Computed values

free-standing (011) slab of polar orthorhombic (Pca21) ZrO2 with 8 cation layers, polar along c, each face carrying 1 HCl per 38 Å² surface cell
functional: one-shot HSE06 on r²SCAN+rVV10 orbitals and geometries
remark: not checked against measurements; includes the effect of the field from its faces' net charge; the bare film is only metastable; it may have no barrier to the lower form; only metastable
average adsorption energy E_ads per HCl molecule, referenced to the clean slab (negative if favourable): -2.174 eV

freestanding (112)-oriented tetragonal HfO2 (P42/nmc) thin film with a thickness of 8 cation layers, 3.6 × 3.6 × 5.2 Å cell setting, surface peroxide formed by adding 1 O per face per 36 Å² cell
functional: r²SCAN+rVV10
remark: not checked against measurements; the bare film is only metastable
energy change on O2 uptake by the bare film to form peroxide, per oxygen atom added (negative if favored): -0.732 eV
ionization energy shift with respect to the bare film (referenced to the bulk band edge, average of both faces): 1.34 eV

free-standing (011) slab of polar orthorhombic (Pca21) Hf0.5Zr0.5O2 with 8 cation layers, c-axis polarization, Hf and Zr occupying alternate planes, 1×2 lateral cell, adsorbed F⁻ on the positive face and F on O sites on the negative face, each at a coverage of 1 per 75 Å²
functional: LDA on r²SCAN+rVV10 geometries
remark: not checked against measurements; includes the effect of the field from its faces' net charge; the bare film is only metastable
surface charge-pair formation energy E_f with respect to the clean film (per pair, HF in, H2O out, favorable if negative): -4.292 eV